DFT results

crystal	space group	system	method	remark	computed lowest direct band-gap energy E_dir [eV]
Ca5Se4Te	I4/m	(001) surface, 6.0 Å film	PBEsol+D3	-	2.453
ordered AlP0.6Sb0.4	Imm2, no. 44	-	HISS	-	1.645
Na2LiRhH6	Fm-3m	(110) surface, 10.2 Å film	HSEsol	-	3.975
Li2RaSnSe4	I-42m, no. 121	-	r2SCAN	-	2.170
(010)-oriented Ag2AlF5 surface	Immm, no. 71	t_film = 14.0 Å	r2SCAN	-	1.399
SrHOBr	C2/m	-	HISS	-	6.308
Pb5Se2Te3	R-3m	-	PBEsol	doubtful: it relaxed to a cell whose proportions differ from the given one's by over 8%	0.451
(11-20)-oriented ordered Cs0.5Na2.5Bi surface	P3m1, no. 156	t_film = 5.4 Å	r2SCAN	-	0.276
delafossite silver aluminate	R-3m, no. 166	-	PBEsol	-	2.808
(10-10)-oriented Na3Ba3As2Bi surface	P-62m, no. 189	t_film = 14.2 Å	r2SCAN	-	0.669
lead sesquioxide (Pb2O3)	Pnma, no. 62	(001) surface, t_film = 5.9 Å	HISS	-	2.896
(100)-oriented AcHO2 surface	P2_1/m, no. 11	t_film = 17.3 Å	HSE06	-	4.545